Computed values

With PBEsol, we obtain for MnFe₄PdCo₂ (Pmmm) a calculated band gap of 0.00 eV.

Calculations on CdZn₅S₆ (R3) (uniaxial [112̄0] strain of +4.5%) with PBEsol yield a calculated band gap of 1.70 eV.